Simulation summary

Crystal, Space group, Case, Theory, Result
MnNiP, "P-62m, #189", "Sb_P (next to 3 Mn and 6 Ni), 1 of 9 replaced", LDA, lattice parameter a 5.780 Å; lattice constant c 3.446 Å; mean dopant–neighbour distance over the 9 closest atoms 2.426 Å; change in average atomic volume 4.266 %
HgP4, "P2_1/c, #14", -, r2SCAN, lattice parameter a 5.504 Å; b lattice parameter 5.259 Å; lattice constant c 7.834 Å